Computed values

NBT (NaBiTi₂O₆) in C2/m; r2SCAN; ΔEf -2.58 eV atom⁻¹
TaPt8 in I4/mmm, -1.6% uniaxial strain along [100]; EAM (force field) (remark: without LO-TO splitting); highest phonon wavenumber at q = 0 (without LO–TO splitting) 150 cm⁻¹
YLuNb₂O₈ in Cm; PBEsol; lowest optical-branch frequency at the BZ center (negative for an imaginary mode) 25.13 cm⁻¹; mean electronic dielectric constant ε∞ 4.352; long-wavelength refractive index n∞ averaged over polarisation directions 2.086
NaMgBN₂ in I-4m2; WC; V/N 15.1 Å^3/atom
TiSn₂C₃ in P6₃mc; PBEsol; ΔEf 0.50 eV atom⁻¹
RaTiO₃ in Pm-3m; PBEsol (remark: doubtful); electron effective mass 0.61 m_0
TiRuRh₂ in P4/mmm, in the TiRuNi₂ lattice; LDA (VWN); electronic density of states near the Fermi level (within about 0.2 eV) 0.993 states/eV per atom; average band velocity magnitude at EF 4.252 10⁵ m/s
rocksalt gallium(III) nitride; LDA (remark: doubtful: it includes the strain energy of another functional's geometry); energy relative to wurtzite 437.5 meV/atom
bismuth oxyselenide (Bi₂O₂Se) in I4/mmm, applied [001]–[110] shear of +3%; r2SCAN; lowest optical-branch frequency at the BZ center (negative for an imaginary mode) 20.37 cm⁻¹
CaGe₂O₅ in P-1; HISS; computed Eg (direct) 5.990 eV
ZrPb₂ in P2₁/m; HSE06; computed energy gap 0.00 eV
MnFe₂S₄ in C2/m; SevenNet-0 (machine-learned potential); V/N 12.0 Å^3/atom
Tl2PdHgI6 in C2/m; r2SCAN (remark: without LO-TO splitting); highest phonon wavenumber at q = 0 (without LO–TO splitting) 202 cm⁻¹
ScPdF₆ in P-1; r2SCAN+SOC; V/N 13.6 Å^3/atom
ordered CuIn₀.₂Al₀.₈ in P4/mmm; r2SCAN; computed energy gap 0.00 eV
Au2In in Fd-3m; MACE-MPA-0 (machine-learned potential); ΔEf -0.07 eV atom⁻¹
In₃NSb₂ in P3m1; r2SCAN; electronic density of states near the Fermi level (within about 0.2 eV) 0.213 states/eV per atom
CoNiP in P4/nmm; PBEsol (remark: without LO-TO splitting); highest phonon wavenumber at q = 0 (without LO–TO splitting) 493 cm⁻¹
SrMgZn₂Ge₂ in P-3m1, biaxial ε∥ = -2.4%, (0001) plane; PBEsol; V/N 19.8 Å^3/atom
PtGeS₂Se in C2/m; rVV10; harmonic mean of the directional hole effective masses 1.052 m_0
Pb₂MgSSe₂ in Imm2; SevenNet-l3i5 (machine-learned potential); lowest optical-branch frequency at the BZ center (negative for an imaginary mode) 26.72 cm⁻¹
CdHg₄STe₄ in Imm2; PBEsol; lowest optical-branch frequency at the BZ center (negative for an imaginary mode) 14.25 cm⁻¹
titanium nickel stannide (TiNiSn) in P6₃/mmc; r2SCAN; computed energy gap 0.00 eV
AuSnSb in P3m1, under an applied pressure of 6 GPa; HSE12s (remark: without LO-TO splitting); highest phonon wavenumber at q = 0 (without LO–TO splitting) 141 cm⁻¹